DFT results

compound & case & method & remark & isotropic HFCC of ²⁹Si [MHz] & silicon-29 dipolar hyperfine coupling constant (A∥ − A_iso)/2 [MHz] \\
\hline
beta-Si3N4 & Ti substitutional on Si next to a C substitutional on Si (Ti_Si–C_Si), charge +1, spin 1/2, about C1 symmetry, nucleus: Si with 4 N at 1.72 to 1.73 Å, 1.72 Å from the atom with the most spin, the higher in isotropic coupling's size of 2 such & r2SCAN on HSE06 geometries & the isotropic part lacks core polarization & 32.3 & 0.46 \\